Calculated properties

## gaseous Co(SiH3), name: (silyl)cobalt
binary-encounter-Bethe (BEB) theory on G0W0 levels//ωB97X-D3(BJ) results
remark: not checked against measurements
peak total electron-impact ionization cross section: 9.18 Å²
electron energy at the peak of the ionization cross section: 76 eV

## gaseous CuCp(C2Me2), name: (2-butyne)(cyclopentadienyl)copper
binary-encounter-Bethe (BEB) theory on G0W0 levels//ωB97X-D3(BJ) results
remark: not checked against measurements
peak total electron-impact ionization cross section: 26.1 Å²
electron energy at the peak of the ionization cross section: 81 eV

## gaseous ZnPh2, name: diphenylzinc
binary-encounter-Bethe (BEB) theory on Hartree-Fock orbitals with an ωB97M-V threshold results
remark: this method missed its lab check
peak total electron-impact ionization cross section: 27.9 Å²

## gaseous SiHCl2I, name: dichloroiodosilane
binary-encounter-Bethe (BEB) theory on Hartree-Fock orbitals with an ωB97M-V threshold results
remark: this method missed its lab check
peak total electron-impact ionization cross section: 14.2 Å²